DFT results

Q: What does PBE give for Chevrel-phase LaMo₆S₈ (remark: doubtful: the average over energy may be far from the value at the Fermi level itself, and can even change the other way)?
A: The mean density of states in a window of roughly ±0.4 eV centred on EF is 0.304 states/eV per atom.

Task: estimate the MS2 result for silicon on the gallium site (Si_Ga) in GaAlNAs (Pmm2) (25% Si substitution).
Answer: mean density of states in a window of roughly ±0.4 eV centred on EF 0.130 states/eV per atom

Task: estimate the r2SCAN+D3(BJ) result for Sc4C3N (Pm-3m).
Answer: mean density of states in a window of roughly ±0.4 eV centred on EF 0.565 states/eV per atom, isotropic shear modulus μ (Hill approximation) 94.37 GPa, Hill Young's modulus EH 240.0 GPa, max. Γ phonon freq. (computed cell) 508.6 cm-1, excess enthalpy over a mechanical mixture of Fm-3m ScN and Fm-3m ScC 29.9 meV/atom and Poisson's ratio (Hill) 0.272

Task: estimate the LDA result for chlorine on the oxygen site (Cl_O) in LiTi₂O₄ spinel (12.5% Cl substitution).
Answer: mean density of states in a window of roughly ±0.4 eV centred on EF 0.549 states/eV per atom

Q: What does PBEsol give for zirconium palladium silicide (Zr₃Pd₄Si₂) (P-62m)?
A: The mean density of states in a window of roughly ±0.4 eV centred on EF is 0.580 states/eV per atom.

Task: estimate the GFN1-xTB (tight binding) result for a neutral sulfur vacancy (V_S) (site 4 of 7) in Nb₂W₂S₇Se (P3m1) (simulation box of 36 atoms) (remark: doubtful: the average over energy may be far from the value at the Fermi level itself, and can even change the other way).
Answer: mean density of states in a window of roughly ±0.4 eV centred on EF 0.546 states/eV per atom

Task: estimate the LDA result for copper on the cobalt site (Cu_Co) (site 1 of 2) in Ir-Co-Ni-Al compound IrCo₂NiAl₄ (Pmmm) (12.5% Cu substitution).
Answer: mean density of states in a window of roughly ±0.4 eV centred on EF 0.449 states/eV per atom, total spin magnetic moment of the cell 0.001 μ_B and highest spin magnetic moment among all atomic sites 0.001 μ_B

Q: What does PBEsol give for a neutral carbon vacancy (V_C) in Hf₂CO (R-3m) (simulation box of 28 atoms)?
A: The mean density of states in a window of roughly ±0.4 eV centred on EF is 0.355 states/eV per atom.

Q: What does MS2 give for the Li-Al-Ga compound Li₂₁Al₂Ga₁₂ (R-3) (dopants far apart)?
A: The mean density of states in a window of roughly ±0.4 eV centred on EF is 0.178 states/eV per atom.

Q: What does r2SCAN give for TaNbTeSe₇ (P1)?
A: The mean density of states in a window of roughly ±0.4 eV centred on EF is 0.262 states/eV per atom and the excess enthalpy over a mechanical mixture of P422 TaNbTe₈ and P422 TaNbSe₈ is 2.390 meV/atom.

Q: What does r2SCAN give for a neutral Te-on-Se antisite (site 3 of 3) in TaMoSe3Te (P3m1) (24-atom cell) (remark: doubtful)?
A: The mean density of states in a window of roughly ±0.4 eV centred on EF is 0.380 states/eV per atom.

Q: What does PBE give for phosphorus on the carbon site (P_C) in Si₅C (P3m1) (1 of 4 replaced)?
A: The mean density of states in a window of roughly ±0.4 eV centred on EF is 0.111 states/eV per atom.